First-principles data

Task: estimate the rev-vdW-DF2 result for an interstitial S atom beneath the Rh(110) surface (1.6 S atoms/nm², lowest-energy site 2.15–4.3 Å below the surface) (remark: metastable, as a structure with a displaced host atom lies lower).
Answer: vibrational frequency of S in the fixed host (lowest of three modes) 436 cm⁻¹, vibrational frequency of S in the fixed host (middle of three modes) 462 cm⁻¹ and vibrational frequency of S in the fixed host (highest of three modes) 468 cm⁻¹

Task: estimate the rev-vdW-DF2 result for subsurface interstitial S under the Si-terminated ZrSi2(021) surface (axes c < a < b, 1.6 S atoms/nm², most stable site 2.58 to 5.16 Å deep) (remark: metastable, as a structure with a displaced host atom lies over 1 eV lower).
Answer: vibrational frequency of S in the fixed host (lowest of three modes) 204 cm⁻¹, vibrational frequency of S in the fixed host (middle of three modes) 225 cm⁻¹ and vibrational frequency of S in the fixed host (highest of three modes) 393 cm⁻¹

Task: estimate the rev-vdW-DF2 result for the transition state for diffusion of S into the Nb(110) surface (1.6 S atoms/nm², between its most stable site up to 2.15 Å deep and that 2.15 to 4.3 Å deep).
Answer: vibrational frequency of S in the fixed host (lower of two modes across the path) 370 cm⁻¹ and vibrational frequency of S in the fixed host (higher of two modes across the path) 507 cm⁻¹

Task: estimate the rev-vdW-DF2 result for atomic S on the Pd(100) surface (1.6 S atoms/nm², most stable site).
Answer: vibrational frequency of S in the fixed host (lowest of three modes) 249 cm⁻¹, vibrational frequency of S in the fixed host (middle of three modes) 253 cm⁻¹ and vibrational frequency of S in the fixed host (highest of three modes) 256 cm⁻¹